Calculated properties

amorphous In-Zn mixed oxide with a molar In-to-Zn ratio of 1:5, O atom (neighbours Zn at 2.03 Å (which has 4 O), In at 2.15 Å (5 O), In at 2.21 Å (5 O), In at 2.28 Å (6 O); 2.7 Å from the defect) at an O vacancy (charge 0; the missing O was bonded to 1 In and 3 Zn; nearest metals Zn at 1.7 Å, Zn at 1.8 Å, Zn at 2.1 Å, In at 2.2 Å and Zn at 2.9 Å) | r²SCAN with half a core hole (remark: such values missed their lab check; a learned potential made the glass; it may ionize in a larger cell) | O K-edge XANES onset shift (same atom, with defect minus without) -0.28 eV | ΔE<sub>centroid</sub> (O K-edge XAS, relative to the same atom without the defect) -0.13 eV
amorphous Ga-Zn oxide (Ga:Zn = 1:5), Zn atom (bonded to 4 O at 1.93 to 2.09 Å), defect-free, quenched sample 7 | r²SCAN with semicore states (remark: such values missed their lab check; a learned potential made the glass) | ⁶⁷Zn quadrupole coupling C_Q (eQV_zz/h) -19.1 MHz
thermal ALD of ZrAl3 on Al-terminated D023-ZrAl3(110) from ZrBr4, then AlH3(N(CH3)3), doses: 10 Pa for 2 s then 100 Pa for 10 s, with 5 s purges | a mean-field microkinetic model on rev-vdW-DF2 (worse than guessing on published processes) (remark: this model missed its lab check; some by-products' volatility is assumed; the cycles deposit an excess of the co-reactant's metal, off the film's composition; the amount may depend on the film's assumed reach; the co-reactant alone keeps depositing its own metal) | net growth per cycle (GPC) of Al at 300 °C 1.1e+07 atoms/nm² | net growth per cycle (GPC) of Zr at 300 °C 4.5 atoms/nm² | net growth per cycle (GPC) of Al at 400 °C 1.1e+07 atoms/nm² | net growth per cycle (GPC) of Zr at 400 °C 6.8 atoms/nm²
polar Pca2_1 Hf<sub>0.5</sub>Zr<sub>0.5</sub>O<sub>2</sub>(001) slab between the (110) faces of two tungsten electrodes shorted together, 8 cation planes thick, ordered alloy, bcc W strained to fit the film, abrupt single-domain model, polarization counted from cubic fluorite, with Nb in place of all the outermost cations and 1/2 O added for each outermost cation at its top interface, polarized toward the top interface | PBEsol on r²SCAN+rVV10 geometries (remark: not checked against measurements) | out-of-plane E-field in the film (negative if depolarizing) 0.7 MV/cm
aqueous cleavage of the Si-H bond of Si(OH)-H on an edge of a ten-atom cage cut from silicon and capped with H, as on a (100) face (a cluster model of silicon) by HF with H3O⁺, 3 further explicit waters, etchant at 1 mol/L, its parts already together, associative path | r²SCAN-D4/SMD//B3LYP-D4 (remark: this method missed its lab check) | Gibbs free energy barrier at 25 °C (largest rise from the reactants or any preceding minimum) 61.9 kJ mol⁻¹ | log₁₀(k<sub>TST</sub>/s⁻¹) per bond (25 °C, [preassociated etchant] = 1 M) 1.9
wurtzite-structure GaN containing 12.5 at.% beryllium and 12.5 at.% germanium relative to total cations, stress-free, one quasi-random Ga36Be6Ge6N48 cell, uniform polarization reversal through the layered hexagonal structure | HSE06 on r²SCAN+rVV10 geometries (remark: not checked against measurements) | activation barrier for ferroelectric switching 456.1 meV per formula unit
Si-N bond breaking in silicon nitride (modeled by the cluster Si(NH<sub>2</sub>)<sub>2</sub>(OH)-N(SiH<sub>3</sub>)<sub>2</sub>) by an aqueous F⁻/NH<sub>4</sub>⁺ etchant, 3 further explicit waters, etchant at 1 mol/L, its parts already together, associative path | ωB97M-V/SMD//B3LYP-D4 (remark: this method missed its lab check) | relative electronic energy of the pre-reactive complex (separated reactants set to zero) -51.1 kJ mol⁻¹ | electronic energy of TS1 (Si–F bond formation) relative to the isolated reactants -23.6 kJ mol⁻¹ | electronic energy change from the separated reactants to the first intermediate (adduct) -73.0 kJ mol⁻¹ | electronic energy of TS2 (H transfer) relative to the separated reactants -17.6 kJ mol⁻¹ | electronic energy of the second intermediate (adduct) relative to the isolated reactants -37.6 kJ mol⁻¹ | relative electronic energy of the third saddle point, Si-O bond forming and one H transfer, referenced to the infinitely separated reactants -24.4 kJ mol⁻¹
OH-terminated SiO<sub>2</sub>(101) (α-cristobalite, single silanols, 4.9 OH nm⁻²), etch step (*O)3Si(NH2) + H2O(g) → (*O)2Si(NH2)(OH) + *OH (H2O breaking the Si-O back bond), 1.63 nm² cell | r²SCAN+rVV10 (remark: this method missed its lab check on barriers) | activation barrier relative to the adsorbed reactants 1.77 eV
4H-SiC (space group P63mc), Pd on C's site, 4H polytype, hexagonal (h) C site, charge +2 | HSE06 (partly with r²SCAN force constants) + T-matrix (remark: not checked against measurements; the defect's scattering is probably a little low; a charged defect's resonance can depend on the cell's size; from a small supercell, whose images affect the defect strongly) | frequency of the lowest phonon-scattering resonance, sharp or broad, determined from scattering phase shifts 1.7 THz
orthorhombic MoN (space group Pnma), He at a vacancy trap on the Mo sublattice, He next to 6 N and 4 Mo, including the vacancy's formation, He taken from He gas, removed Mo referred to the pure element | PBEsol on rescaled r²SCAN geometries (remark: not checked against measurements; the defect's cell may have distorted, which slightly raises its energy) | E<sub>sol</sub> (no ZPE) 2.51 eV | ΔE<sub>sol</sub> (with r2SCAN ZPE correction) 2.62 eV
Ga-N bond cleavage of Ga(OH)<sub>2</sub>(H<sub>2</sub>O)-NHGa(OH)<sub>2</sub>(H<sub>2</sub>O) by aqueous H<sub>2</sub>O<sub>2</sub> on a path conserving the O-O bond of H<sub>2</sub>O<sub>2</sub>, with Ga(OH)<sub>2</sub>(H<sub>2</sub>O)-NHGa(OH)<sub>2</sub>(H<sub>2</sub>O) a cluster model of GaN, 3 further explicit waters, etchant at 1 mol/L, a path on which the metal first binds the new group | ωB97M-V/SMD//B3LYP-D4 (remark: this method missed its lab check; the metal has fewer neighbors than in many solids, so may react far more easily than its film; the metal may hold too few waters; ωB97M-V's barriers on metals are below measured ones; forms with a further bridge, which can be much lower, were left out) | Gibbs free energy barrier at 25 °C (largest rise from the reactants or any preceding minimum) 76.0 kJ mol⁻¹ | log10 of the reaction rate per bond in 1/s from the Eyring equation at 25 °C with 1 M etchant -0.5
adsorbed SiH<sub>3</sub>N(CH<sub>3</sub>)<sub>2</sub> on the silicon-terminated (110) surface of Mo<sub>3</sub>Si already bearing 3.7 PF<sub>3</sub> per square nanometer, 1.35 nm² cell | rev-vdW-DF2 (remark: the layer rearranges into a higher form than its reference, and a lower one may exist) | minimum adsorbate–surface N–Si distance 2.07 Å | minimum adsorbate–surface Si–Mo distance 2.50 Å | shortest Si-Si bond length at the adsorbate/surface interface 2.61 Å | minimum adsorbate–surface H–Mo distance 1.81 Å | longest carbon-nitrogen bond length in the adsorbate 1.49 Å | r(N–Si) within the adsorbate 1.86 Å
bixbyite In<sub>2</sub>O<sub>3</sub> (space group Ia-3), Zn<sub>In</sub>–Zn<sub>In</sub> complex, charge -1, spin 1/2, on the In site with 6 O at a mean 2.18 Å and the In site with 6 O at a mean 2.19 Å, about C1 symmetry, nucleus: In with 6 O at 2.14 to 2.25 Å, 2.25 Å from the atom with the most spin | r²SCAN on HSE06 geometries (remark: this charge is never the stable one) | quadrupolar coupling constant C<sub>Q</sub> of ¹¹⁵In -62.7 MHz | Voronoi spin population of the atom -0.008 electrons
wurtzite GaN (space group P63mc), Sn on Ga's site next to a vacancy of N, in its lowest form at each charge | hybrid DFT (HSE06) (remark: not checked against measurements) | lowest principal value of the elastic dipole tensor for q = +1, E<sub>F</sub> = E<sub>VBM</sub> (positive = expansive) 1.9 eV | middle principal elastic dipole moment at charge +1, Fermi level at VBM (sign convention: positive expands the crystal) 5.1 eV | largest principal value of the elastic dipole tensor in charge state +1 with the Fermi level at the VBM (positive for lattice expansion) 11.6 eV
bare Ir(111), Cl atom (bonded to 3 Ir of the surface) of the adsorbed product of the step MoCl5 → MoCl4* + Cl*, coverage 0.98 per nm² | PBEsol ΔSCF on r²SCAN+rVV10 geometries (remark: not checked against measurements; the product may have lower forms) | Cl 2p3/2 BE shift (after adding the work function of the surface without adsorbates, reference: Cl attached to H in HCl vapor) -2.94 eV
bare Ru(0001) surface, band of the umbrella of CH3 bonded to C (2 modes per cell) at the reacting site after the step ZnEt2 → ZnEt* + Et*, 1.0 nm² cell | r²SCAN+rVV10 (remark: not checked against measurements; the product may have lower forms) | IR intensity per cell from the dynamic dipole normal to the surface 3.7 km/mol
interstitial H atom in amorphous InGaSnZnO of composition In:Ga:Sn:Zn = 2:1:1:2, 145-atom sample no. 4, Fermi level at the conduction band minimum, against ½H2 | DD-PBE0 (remark: a learned potential made the glass; not checked against measurements) | site-minimum formation energy, charge +1 -0.99 eV | defect formation energy at the lowest-energy site (q = -1, only the hydride counted for q = -1) 0.59 eV | minimum E<sub>form</sub> over sites (q = -1, hydroxyl next to 2 trapped electrons) -0.04 eV
tetragonal IrO<sub>2</sub> (space group P4<sub>2</sub>/mnm), Fe diffusion by exchange with a vacancy, on Ir's site, paired with a vacancy of Ir, rich limits set by the pure elements or spontaneous vacancies, ignoring other compounds | PBEsol on r²SCAN geometries (remark: the same calculation in r2SCAN missed its lab check; a saddle isn't fully relaxed; a lower path may be missing; diffusion in real samples may be far faster) | activation energy for diffusion including vacancy formation in the iridium-rich limit 6.96 eV | activation energy for diffusion including vacancy formation in the oxygen-rich limit 4.31 eV
gas-phase oxygen transfer Cu(acac) + N2O → CuO(acac) + N2, acac: acetylacetonate | r²SCAN-D4//ωB97X-D3(BJ) (remark: the same calculation in ωB97M-V missed its lab check on activation energies; a far lower saddle may exist) | TS enthalpy at 298 K vs. separated reactants (triplet path, step 1 of 2) 64.9 kJ mol⁻¹
orthorhombic GeAsSe (space group Pnna), B<sub>Se</sub> | hybrid DFT (HSE06) (remark: a charge may not be stable) | E<sub>ZPL</sub> (hole capture, initial charge 0) 1.19 eV | lattice reorganization energy λ (h⁺ capture, initial q = 0) 1.02 eV | classical activation energy for non-radiative capture of a hole by the defect with charge 0 0.01 eV
gas-phase ion-pair formation e⁻ + RhCp(NH3) → Rh(NH3)⁺ + Cp⁻ + e⁻ | CCSD(T)//ωB97X-D3(BJ) (remark: not checked against measurements) | thermochemical onset at 0 K 7.88 eV
hydroxylated α-Al<sub>2</sub>O<sub>3</sub>(0001) (5.1 terminal OH/nm², 5.1 bridging OH/nm²), C atom (bonded to 2 H, O and C) of intact adsorbed EtOH, coverage 0.73 per nm² | HSE06 ΔSCF on r²SCAN+rVV10 geometries (remark: a bond of the surface opens) | C 1s core-level binding energy (CLBE, from the surface's pre-adsorption vacuum level, aligned to one measured peak) 293.43 eV
monoclinic HfO2 (space group P21/c), C on O's site next to Sc on Hf's site, charge +1, spin 1, on the O site with 3 Hf at a mean 2.08 Å, about C1 symmetry, nucleus: C with 1 O at 1.32 Å, 1 Sc at 2.31 Å and 2 Hf at 2.45 to 2.46 Å, part of the defect and with the most spin | r²SCAN on HSE06 geometries (remark: the ground state is unsure) | Voronoi spin population of the atom 1.204 electrons
reduced-density amorphous InGaZnO<sub>4</sub> (ρ = 5.53 g cm⁻³), Zn atom (with a share of the trapped electrons; neighbours O at 1.95, 2.23 and 2.27 Å; nearest metal Ga at 2.40 Å; 1.78 Å from the defect) at an O vacancy with one H 2.7 Å away (charge -1; as H on metal; the missing O was bonded to 1 Ga and 2 Zn; the metals nearest to the vacant site are Ga at 1.4 Å, Zn at 1.8 Å, Ga at 2.9 Å, Zn at 3.4 Å and Ga at 3.7 Å) | DFT (r2SCAN) (remark: such values missed their lab check; a learned potential made the glass; metals trap two of the electrons, and in HSE06 such forms are almost never as stable as charge +1) | ⁶⁷Zn quadrupole coupling C_Q (eQV_zz/h) -36.8 MHz | asymmetry parameter of the nuclear quadrupole interaction 0.14
Y/W-codoped Hf<sub>0.5</sub>Zr<sub>0.5</sub>O<sub>2</sub> in the antipolar Pbca phase, 6.25 cation% Y and 3.12 cation% W, stress-free, one quasi-random Zr15Hf14Y2WO64 cell | HSE06 on r²SCAN+rVV10 geometries (remark: not checked against measurements) | HOMO offset relative to the polar orthorhombic Pca2_1 phase, with levels aligned at the anions -0.13 eV | conduction band minimum relative to that of the polar Pca21 phase (aligned at the anions) -0.08 eV
amorphous In-Zn mixed oxide with a molar In-to-Zn ratio of 1:2, Zn atom (bonded to 4 O; 3.39 Å from the defect) at interstitial H (charge -1; as H on metal; nearest metals Zn at 1.6 Å, In at 2.2 Å, Zn at 2.4 Å, Zn at 3.1 Å and In at 3.3 Å) | DFT (r2SCAN) (remark: not checked against measurements; a learned potential made the glass; usually not the lowest form at this charge; without the cell's charged background, about 0.2 eV higher per unit of positive charge; with the core hole its sign may differ) | initial-state Zn 1s core-level shift (CLS) from the mean Zn binding energy in the defect-free film 0.23 eV | initial-state Zn 1s core-level binding energy shift relative to the same atom in the defect-free structure -0.06 eV
SiHMe3 adsorbed on Si(111), with one Cl on each top Si atom, coverage 0.87 per nm², intact | RPBE-D3//r²SCAN+rVV10 (remark: not checked against measurements) | adsorption energy (negative if bound) -0.30 eV
In<sub>0.5</sub>Ga<sub>0.5</sub>As(110) (clean surface), C atom (bonded to 2 O and C) of intact adsorbed acetic acid, coverage 0.69 per nm² | r²SCAN ΔSCF on r²SCAN+rVV10 geometries (remark: not checked against measurements; the alloy is an ordered stand-in) | initial-state contribution to the C 1s core-level shift relative to C bonded to 2 O and C in gas-phase AcOH 1.63 eV
amorphous Ga-Zn mixed oxide with a molar Ga-to-Zn ratio of 2:1, O atom (bonded to 3 Ga; 3.80 Å from the defect) at interstitial H (charge -1; as a hydroxyl; nearest metals Ga at 2.4 Å, Ga at 2.6 Å, Ga at 2.9 Å, Zn at 3.0 Å and Ga at 3.1 Å) | DFT (r2SCAN) (remark: not checked against measurements; a learned potential made the glass; metals trap two of the electrons; without the cell's charged background, about 0.2 eV higher per unit of positive charge; with the core hole its sign may differ) | initial-state O 1s core-level shift (CLS) from the mean O binding energy in the defect-free film 0.57 eV | initial-state O 1s core-level binding energy shift relative to the same atom in the defect-free structure 0.14 eV
F-decorated O vacancy near the interface of amorphous ZrO<sub>2</sub> on amorphous Al<sub>2</sub>O<sub>3</sub>, 5.2 Å into the amorphous Al2O3 from interface 1 | hybrid DFT (HSE06) (remark: one site in one model; a nearby site is lower; a lower state of another sort isn't counted; a lower structure may be missing; not checked against measurements) | ΔE of the passivation reaction with F<sub>2</sub> molecules as reference, E<sub>F</sub> = midgap of a-ZrO<sub>2</sub> (ΔE < 0 exothermic) -6.17 eV | reaction energy for passivating the defect with HF and liberating 1/2 H<sub>2</sub>, Fermi level at the middle of the amorphous ZrO<sub>2</sub> band gap (exothermic negative) -3.27 eV
Zn(C<sub>2</sub>H<sub>5</sub>)<sub>2</sub>Cl adsorbate on W(110) | optB88-vdW//rev-vdW-DF2 (remark: the same calculation in rev-vdW-DF2 missed its lab check; a bond is so stretched that an adsorbate may be little more than its pieces; some starts fell apart, so it may be short-lived) | formation energy relative to Zn(s), CH<sub>4</sub>(g), HCl(g) and H<sub>2</sub>(g) 1.48 eV
SiH<sub>2</sub>I<sub>2</sub> on NiSi<sub>2</sub>(111) with Si termination and an Ni precoverage of 15.6 per nm², 1.15 nm² cell | rev-vdW-DF2 (remark: an adsorbed state may be short-lived; it may split as it lands) | minimum adsorbate–surface I–Ni distance 2.59 Å | minimum adsorbate–surface Si–Ni distance 2.26 Å | shortest Si-Si bond length at the adsorbate/surface interface 2.73 Å | minimum adsorbate–surface H–Ni distance 1.54 Å | longest iodine-silicon bond length in the adsorbate 2.71 Å | longest silicon-hydrogen bond length in the adsorbate 1.77 Å